First-principles data

r2SCAN gives CrIrTi₂ in P4/mmm, no. 123 a mean imaginary part of the interband dielectric function from 800 to 2500 nm of 28.